{"formula": "HfCp(NMe2)3 adsorbed on amorphous HfO2 with 6.7 OH per nm²", "case": "undissociated, 0.84 molecules/nm²", "xc": "ωB97M-V//r²SCAN+rVV10", "remark": "not checked against measurements; one small patch, and a learned potential made the glass; at best metastable, as a reacted form is lower in r2SCAN+rVV10; a bond of the surface opens", "E_ads (negative for stable adsorption) [eV]": -1.72}
{"formula": "SiMe3(OMe) adsorbed on amorphous Si3N4 with 4.3 NH2 and 4.3 NH per nm²", "case": "undissociated, 0.86 molecules/nm²", "xc": "r²SCAN+rVV10", "remark": "not checked against measurements; one small patch, and a learned potential made the glass; the surface is metastable, as it has a lower form", "E_ads (negative for stable adsorption) [eV]": -0.69}
{"formula": "PH3* on Si-terminated Mo3Si(110)", "xc": "optB88-vdW//rev-vdW-DF2", "remark": "the same calculation in rev-vdW-DF2 missed its lab check", "adsorption energy (negative values indicate binding) [eV]": -1.31}
{"formula": "RuCp2 adsorbed on a free monolayer of MoS2", "case": "undissociated, 0.72 molecules/nm²", "xc": "RPBE-D3//r²SCAN+rVV10", "remark": "not checked against measurements", "E_ads (negative for stable adsorption) [eV]": -0.46}
{"formula": "hexafluorobutadiene adsorbed on 4H-SiC(0001), with one OH on each top Si atom", "case": "undissociated, 1.02 molecules/nm²", "xc": "r²SCAN+rVV10", "remark": "not checked against measurements; an idealized termination", "E_ads (negative for stable adsorption) [eV]": -0.51}
{"formula": "Nb(OEt)5 adsorbed on hydroxylated α-Al2O3(0001), with 15.3 bridging OH per nm²", "case": "undissociated, 0.73 molecules/nm²", "xc": "r²SCAN+rVV10", "remark": "not checked against measurements; counts from the monomer, though the vapour can be largely dimers", "E_ads (negative for stable adsorption) [eV]": -1.97}
{"formula": "SiH2Cl2 on Ru(0001) precovered with 0.25 ML O in hcp sites, (2×2) cell", "case": "undissociated, 0.99 molecules/nm²", "xc": "rev-vdW-DF2", "remark": "not checked against measurements; at best metastable, as a reacted form is lower in r2SCAN+rVV10", "E_ads (negative for stable adsorption) [eV]": -0.69}
{"formula": "RhF5 adsorbed on Si-terminated MnP-type RhSi(011) (axes b < a < c)", "xc": "optB88-vdW//rev-vdW-DF2", "remark": "the same calculation in rev-vdW-DF2 missed its lab check", "adsorption energy (negative values indicate binding) [eV]": -6.97, "formation energy relative to Rh(s), HF(g) and H2(g) [eV]": -0.70}